Calculated properties

| crystal | symmetry | functional | Slack-model lattice thermal conductivity κL at 300 K [W/mK] |
|---|---|---|---|
| CaHfF6 | Fm-3m | Slack's formula on r²SCAN's elastic constants | 1.7 |
| CsPaSe3 | Pm-3m | Slack's formula on r²SCAN+rVV10's elastic constants | 5.7 |
| FeAl3O6 | No. 146 | Slack's formula on r²SCAN+U's elastic constants | 33.7 |
| RbFeO(SO4) | No. 4 | Slack's formula on r²SCAN's elastic constants | 1.1 |